Calculated properties

Task: estimate the RPBE//r2SCAN+rVV10 result for the reaction Zr(dmae)2* + Hdmae(g) → Zr(dmae)3* + H* (on O) (dmae = 2-dimethylaminoethoxide) at a top Zr atom (originally bonded to 6 O) on bare monoclinic ZrO2(-111) (1.33 nm² cell) (remark: not checked against measurements; a state may be metastable; crowded by its periodic images).
Answer: reaction energy for uptake of the ligand 0.85 eV

Q: What does r2SCAN+rVV10 give for an F atom (bonded to C; F-C 1.36 Å; one of 4 alike) of intact adsorbed hexafluorobutadiene on clean (-111) face of HfO₂ in the monoclinic phase (coverage 0.76 per nm²) (remark: at best metastable, as a reacted form is lower)?
A: The height above the topmost non-hydrogen atom of the adsorbate-free surface is 2.0 Å.

Q: What does r2SCAN molecular dynamics give for the recoil ejection of Si from the surface of α-cristobalite SiO₂(101) with 4.9 silicon–hydrogen bonds per nm² (kick along the outward normal to the Si atom, which has 4 Si-O bonds to the surface and lies 2.36 Å below the highest atom, 1.63 nm² cell at 0 K, one trajectory after a recoil of 30.41 eV)?
A: The potential energy gained by the system at time 37.11 fs is 21.07 eV, the potential energy gained by the system at time 46.88 fs is 22.31 eV, the potential energy gained by the system at time 60.88 fs is 23.25 eV, the potential energy gained by the system at time 97.14 fs is 23.91 eV and the potential energy gained by the system at time 127.14 fs is 23.21 eV.

Q: What does rev-vdW-DF2 give for the elementary step Cu(hfac)(cod)* → Cu(cyclo[CH₂CH₂CHCHCH₂CHCHCH])(hfac)* + H* on θ-CuAl₂(001) (Al termination) precovered with 3.8 C₂H₅/nm² (1.83 nm² cell, cod: 1,5-cyclooctadiene, hfac: hexafluoroacetylacetonate) (remark: this method missed its lab check on clean surfaces' barriers; the surface itself rearranges; the layer rearranges into a higher form than its reference, and a lower one may exist; it binds differently on the clean surface)?
A: The coverage-induced shift of the transition-state energy from its clean-surface value, both relative to the gas phase is 0.98 eV.

Task: estimate the r²SCAN result for an unsupported (110) film with a thickness of 0.62 nm, made of CoSi [No. 198] (12 atomic layers, both faces Si-terminated and cut 0.58 Å above the next Co/Si layer, with 3.7 O atoms/nm² adsorbed in an ordered layer on the top face, 300 K, current along [001], by projection on atomic spheres) (remark: magnetic here, unlike the bulk, perhaps spuriously; functionals differ widely on its moments).
Answer: fraction of the ballistic conductance carried by the adsorbed O atoms 1.7 %, layer-resolved ballistic conductance fraction (layer 1 from the top, Si plane) 0.7 %, layer-resolved ballistic conductance fraction (layer 2 from the top, mixed Co–Si plane) 15.6 %, layer-resolved ballistic conductance fraction (layer 3 from the top, Co plane) 7.1 %, layer-resolved ballistic conductance fraction (layer 4 from the top, Co plane) 11.4 % and layer-resolved ballistic conductance fraction (layer 5 from the top, mixed Co–Si plane) 11.3 %

Q: What does HISS give for H_i close to the Ge(110)–GeO₂ boundary (0.9 Å into the amorphous GeO2 from interface 2, bonded to 1 O at charge +1, bonded to 1 O at charge -1, Fermi level at the VBM of Ge, against H2 molecules) (remark: one site in one model; the H stays a proton, with its electrons on the stack's own atoms; not checked against measurements)?
A: The formation energy (q = 0) is 0.62 eV.

Task: estimate the DD-r2SCAN result for a C dopant on an O site (C_O) in α-Al₂O₃ [No. 167] (net spin 2 μB at charge 0 and 1 μB at charge -1) (remark: such values missed their lab check).
Answer: reorganization energy in charge state 0, from the optimized geometry of charge state -1 1.51 eV, Huang–Rhys factor on the q = 0 potential energy surface, starting from the q = -1 structure 21, effective phonon frequency ħΩ for charge state 0 in the 0/-1 configuration coordinate diagram 63 meV, reorganization energy in charge state -1, from the optimized geometry of charge state 0 1.54 eV, Huang–Rhys factor on the q = -1 potential energy surface, starting from the q = 0 structure 21 and effective phonon frequency ħΩ for charge state -1 in the 0/-1 configuration coordinate diagram 65 meV

Task: estimate the HSE06-D3(BJ)//r2SCAN+rVV10 result for the etch step *In + *OH + HF(g) + NH3(g) → *In-F + H2O(g) + NH3(g) (HF turning OH into H2O, with NH3 as the proton's relay) on hydroxylated bixbyite In2O3(111), with 3.4 bridging OH per nm² (1.78 nm² cell) (remark: not checked against measurements; a better way to the gas may need less; includes a rearrangement after desorption).
Answer: product desorption energy (total for both gas molecules) 1.80 eV